DFT results

| compound | system | theory | remark | result |
|---|---|---|---|---|
| O vacancy decorated with 2 H atoms near the amorphous Al₂O₃/amorphous InGaZnO₄ interface | 0.7 Å into the a-InGaZnO₄ from interface 2 | DFT-HSE06 | one site in one model; the passivant doesn't stay bonded at the defect; its depth differs with its charge | total spin moment in charge state +4 0.00 Bohr magnetons |
| missing O atom with H added, near the boundary of amorphous Al₂O₃ on amorphous InGa₃Zn₂O₈ | 0.3 Å into the a-InGa₃Zn₂O₈ from interface 1 | DFT-HSE06 | one site in one model; the passivant doesn't stay bonded at the defect; its depth differs with its charge | total spin moment in charge state +2 1 Bohr magnetons; nearest-neighbor distance of the H atom, to O, charge state +2 0.970 Å; IAO charge of the H atom, charge state +2 0.39 e; peak single-atom spin from Hirshfeld population analysis, on Ga, in the +2 charge state 0.27 Bohr magnetons |
| O vacancy near the SiO₂/GaN interface, polar faces of GaN | amorphous SiO₂ on GaN(0001) (Ga face), interface no. 1, 5.8 Å from the interface into the SiO₂, site with 2 Si nearest neighbours | DFT-HSE06 | one site in one model | total spin moment in charge state +1 1 Bohr magnetons; shortest Si–Si internuclear distance across the vacancy with defect charge q = +1 5.06 Å; peak single-atom spin from Hirshfeld population analysis, on Si, in the +1 charge state 0.68 Bohr magnetons |
| Cl_Bi in free-standing monolayer BiOCl | - | DFT-HSE06 | such sites, shapes and spins missed their lab check | spin magnetic moment per supercell, charge state +2 0.0 Bohr magnetons; spin magnetic moment per supercell, charge state +1 1 Bohr magnetons; spin magnetic moment per supercell, charge state 0 0.0 Bohr magnetons; spin magnetic moment per supercell, charge state -1 1 Bohr magnetons; spin magnetic moment per supercell, charge state -2 0.0 Bohr magnetons |
| a Si dangling bond (backed by three C) with P in place of the Si near the interface of SiO2 on the polar faces of 4H-SiC (model 3) | 0.7 Å into the 4H-SiC from interface 1, the Si face, (0001), of 4H-SiC against SiO2 | DFT-HSE06 | one site in one model | total spin moment in charge state +2 0.00 Bohr magnetons; nearest-neighbor distance of the P atom, to C, charge state +2 1.734 Å; IAO charge of the P atom, charge state +2 1.26 e |
| missing O atom with N added, near the boundary of amorphous HfO₂ on amorphous InGa₃Zn₂O₈ | 5.8 Å into the a-HfO₂ from interface 1 | DFT-HSE06 | one site in one model | total spin moment in charge state +2 1 Bohr magnetons; nearest-neighbor distance of the N atom, to O, charge state +2 1.332 Å; IAO charge of the N atom, charge state +2 -0.36 e; peak single-atom spin from Hirshfeld population analysis, on N, in the +2 charge state 0.55 Bohr magnetons |
| oxygen vacancy complexed with 2 H in the vicinity of the interface of amorphous Al₂O₃ with bixbyite-type In₂O₃(001) | 1.9 Å into the a-Al₂O₃ from interface 1 | DFT-HSE06 | one site in one model; the passivant doesn't stay bonded at the defect | total spin moment in charge state +4 0.00 Bohr magnetons |
| As dangling bond (backed by one As, one Ga and one In) with S in place of the As near the interface of Al2O3 on As-terminated In0.5Ga0.5As(001) | interface 1 (Al₂O₃ on the upper As-terminated In₀.₅Ga₀.₅As(001) face), 0.9 Å into the In₀.₅Ga₀.₅As | DFT-HSE06 | one site in one model | total spin moment in charge state -1 1 Bohr magnetons; nearest-neighbor distance of the S atom, to Ga, charge state -1 2.289 Å; IAO charge of the S atom, charge state -1 -0.43 e; peak single-atom spin from Hirshfeld population analysis, on As, in the -1 charge state 0.67 Bohr magnetons |
| one O atom on free-standing monolayer 1H-MoS2 with O in place of one S of the upper face | at the transition state for passing through | r2SCAN+rVV10 | bonds of the sheet break open; changing places with one of the sheet's atoms may be far easier | net magnetic moment 0.00 Bohr magnetons |
| V_O near the m-HfO₂(001)/a-SiO₂ interface | 2-coordinated site (all Si) in amorphous SiO₂, 3.4 Å away from interface 1 | DFT-HSE06 | one site in one model | total spin moment in charge state -1 1 Bohr magnetons; shortest Si–Si internuclear distance across the vacancy with defect charge q = -1 3.11 Å; peak single-atom spin from Hirshfeld population analysis, on Si, in the -1 charge state 0.35 Bohr magnetons |
| N vacancy near the Si₃N₄/GaN interface, polar faces of GaN | depth 3.9 Å in GaN, interface 1 = Ga-polar (0001) GaN meeting Si₃N₄, 4 Ga nearest neighbours | DFT-HSE06 | one site in one model | total spin moment in charge state +1 0.00 Bohr magnetons; shortest Ga–Ga internuclear distance across the vacancy with defect charge q = +1 3.06 Å |
| Si dangling bond (backed by one Ge, one O and one Si) with Sb in place of the Si near the interface of HfO2/SiO2 on Si0.75Ge0.25(001) strained to Si | 0.6 Å below interface 1 on the Si₀.₇₅Ge₀.₂₅ side, top SiO₂/Si₀.₇₅Ge₀.₂₅(001) interface | DFT-HSE06 | one site in one model | total spin moment in charge state -1 1 Bohr magnetons; nearest-neighbor distance of the Sb atom, to Si, charge state -1 2.548 Å; IAO charge of the Sb atom, charge state -1 0.18 e; peak single-atom spin from Hirshfeld population analysis, on Sb, in the -1 charge state 0.60 Bohr magnetons |
| an O vacancy near the interface of amorphous Al2O3 on β-Ga2O3(-201) | 4.4 Å into the amorphous Al2O3 from interface 2, at a site bonded to 3 Al | DFT-HSE06 | one site in one model | total spin moment in charge state 0 0.00 Bohr magnetons; shortest Al–Al internuclear distance across the vacancy with defect charge q = 0 2.64 Å |
| B on Se's site in free-standing monolayer 1T-PtSe2 | - | DFT-HSE06 | such sites, shapes and spins missed their lab check | spin magnetic moment per supercell, charge state -1 0.0 Bohr magnetons; minimum B–Pt distance for defect charge -1 2.08 Å; QB(B) at q = -1 0.73 e |
| O vacancy in the vicinity of the a-SiO₂/a-Al₂O₃ interface | 3-coordinated site (all Al) in amorphous Al₂O₃, 3.7 Å away from interface 1 | DFT-HSE06 | one site in one model | total spin moment in charge state +1 1 Bohr magnetons; shortest Al–Al internuclear distance across the vacancy with defect charge q = +1 3.13 Å; peak single-atom spin from Hirshfeld population analysis, on Al, in the +1 charge state 0.24 Bohr magnetons |
| an O vacancy with added F near the interface of orthorhombic Hf0.5Zr0.5O2(100) on amorphous SiO2 | 0.7 Å into the orthorhombic Hf0.5Zr0.5O2 from interface 1 | DFT-HSE06 | one site in one model | total spin moment in charge state 0 1 Bohr magnetons; nearest-neighbor distance of the F atom, to Hf, charge state 0 2.119 Å; IAO charge of the F atom, charge state 0 -0.50 e; peak single-atom spin from Hirshfeld population analysis, on Zr, in the 0 charge state 0.55 Bohr magnetons |
| one Se atom on free-standing monolayer h-BN with a single B vacancy | where it lands | rev-vdW-DF2 on r2SCAN+rVV10 geometries | - | net magnetic moment 1 Bohr magnetons |
| vacant O site with 2 of the surrounding O atoms replaced by 2 N near the SiO₂/InGaZnO₄ interface (both amorphous, model 2) | 0.5 Å into the a-InGaZnO₄ from interface 2 | DFT-HSE06 | one site in one model | total spin moment in charge state +1 1 Bohr magnetons; peak single-atom spin from Hirshfeld population analysis, on N, in the +1 charge state 0.73 Bohr magnetons |
| freestanding 1T-ZrS₂ monolayer with one S vacancy | - | DFT-HSE06 | the spin is unsure; a carrier spreads over the cell; such sites, shapes and spins missed their lab check | spin magnetic moment per supercell, charge state 0 0.0 Bohr magnetons |
| S interstitial defect inside an unsupported 2H-WS₂ monolayer with 2% in-plane biaxial tensile strain | - | DFT-HSE06 | the same atoms are lower as another defect; such sites, shapes and spins missed their lab check | spin magnetic moment per supercell, charge state +1 1 Bohr magnetons; spin magnetic moment per supercell, charge state 0 0.0 Bohr magnetons; spin magnetic moment per supercell, charge state -1 1 Bohr magnetons; spin magnetic moment per supercell, charge state -2 0.0 Bohr magnetons |
| regular Si-Si bonding site near the interface of Si(001) with SiO₂ | site in the amorphous SiO₂ film, 0.2 Å off interface 2, bonds to 1 oxygen and 3 silicon | DFT-HSE06 | one site in one model | total spin moment in charge state 0 0.00 Bohr magnetons; shortest Si–Si internuclear distance across the vacancy with defect charge q = 0 2.35 Å |
| single chlorine atom on a perfect, unsupported hexagonal SiO₂ double layer | at the TS for diffusion through the layer | RPBE-D3(0) on r2SCAN+rVV10 geometries | - | net magnetic moment 1 Bohr magnetons |
| Au-for-Te substitution in a freestanding 2H-phase MoTe2 monolayer | - | DFT-HSE06 | such sites, shapes and spins missed their lab check | spin magnetic moment per supercell, charge state +1 0.0 Bohr magnetons; minimum Au–Mo distance for defect charge +1 2.75 Å; QB(Au) at q = +1 -0.36 e; spin magnetic moment per supercell, charge state 0 1 Bohr magnetons; minimum Au–Mo distance for defect charge 0 2.73 Å; QB(Au) at q = 0 -0.40 e |
| an N vacancy with added O near the interface of Si3N4 on Si(001) | 0.1 Å into the Si from interface 1 | DFT-HSE06 | one site in one model | total spin moment in charge state -1 0.00 Bohr magnetons; nearest-neighbor distance of the O atom, to Si, charge state -1 1.626 Å; IAO charge of the O atom, charge state -1 -0.92 e |